First-principles data

r²SCAN predicts that KZn4AsP2 (R-3m) has a ΔHf of -0.41 eV/atom.
r²SCAN, of the electrons alone, at long wavelengths predicts that CsHfF₅ (Pnma, No. 62) has a refractive index n of 1.450 and an optical anisotropy Δn of 0.009.
r²SCAN gives Tl₂Hg₃Se₄ (C2/c, No. 15) an optical permittivity ε_opt of 9.99.
r²SCAN predicts that ZrCuGe(210) surface (Pnma, No. 62) has a work function φ of 4.25 eV.
r²SCAN predicts that SrAl₂O(BO₃)₂ (R3̄c, No. 167) has a calculated Eg (direct) of 5.31 eV.
r²SCAN gives CaCuGa (Imm2, No. 44) a density of 4.93 g cm⁻³, an energy above the convex hull of competing phases of -5 meV atom⁻¹, an E_coh of 3.33 eV/atom and a density of states at the Fermi level of 0.40 per eV per atom.
HSE06, of the electrons alone, at long wavelengths predicts that AlO(OH) (Pmn2₁, No. 31) has a refractive index n of 1.726 and an optical anisotropy Δn of 0.059. As measured, AlO(OH) (boehmite, Cmcm) has a refractive index of 1.64 (at 589 nm, single listed index). As measured, AlO(OH) (diaspore, Pnma) has a size of the birefringence of 0.048 (at 589 nm, gamma minus alpha).
time-dependent LDA predicts that VCr2AlC2 (P63/mmc) has a main peak position of the TDDFT energy-loss function of 24.4 eV.